Simulation summary

Formula & Space group & System & Functional & Remark & Result & experimental value \\
\hline
Cs2MoOF5 & I4mm & - & GGA-PBEsol & - & me* 4.96 m0 & - \\
K2SrLa3Ca6 & I4mm & - & HISS & - & density of states within about 0.4 eV of the Fermi energy 1.004 states/eV per atom & - \\
hexagonal BaPt3Si2 & P6/mmm & - & r2SCAN meta-GGA & - & ρλ along the c-axis 8.437 10⁻¹⁶ Ω m² & - \\
cubic double perovskite strontium aluminum tantalate & - & -2.4% [001] uniaxial strain & GGA-PBEsol & - & energy relative to the unstrained structure 6.303 meV atom⁻¹; axial stress under uniaxial loading (tensile positive) -7.244 GPa & - \\
orthorhombic Sr2NiSi3 & Pmm2 & - & WC & - & calculated E_gap 0.00 eV & - \\
α-tin monosulfide & Pnma & (100) in-plane biaxial strain of +1% & DD-RSH-CAM & doubtful: the result may owe much to the strain of another method's geometry & calculated E_gap 1.45 eV & unstrained SnS (orthorhombic, Pnma): band gap 1.09 eV (300 K) \\
MgZrFe4 & F-43m & - & MACE-MPA-0 (machine-learned potential) & - & mean atomic volume 14.1 Å3/atom & - \\
RbSbO2 & C2/c & - & PBEsol+D3(BJ) & - & calculated E_gap 2.16 eV & - \\
rhombohedral Si2Se3 & R-3m & fixed Ge2Se3 cell & mBEEF & - & calculated E_gap 0.00 eV & - \\
HfIrCoIn & Imm2 & - & rev-vdW-DF2 & - & net magnetization 0.26 μB/atom & - \\
tetragonal Ti4RhAg & P4/mmm & - & GGA-PBEsol & - & formation energy -0.34 eV atom⁻¹ & - \\
tetragonal Sc2PdRh & P4/mmm & - & PET-OMAD-S (machine-learned potential) & - & bulk modulus B0 125 GPa & - \\